Simulation summary

Pb₄S₃Te (C2/m, no. 12) by HSE => calculated electronic band gap 0.95 eV
Ti₄PdAg (Cmmm, no. 65) by r²SCAN+SOC => formation energy from the elements -0.24 eV per atom
MoPd₃ (R3̄m, no. 166), [11̄00]–[112̄0] shear strain: +2.25% by EAM (force field) => lowest Γ-point phonon frequency excluding acoustic modes (imaginary reported as negative) 51.88 cm^-1
BeCdSeTe (I212121) by optPBE-vdW => formation energy from the elements -0.53 eV per atom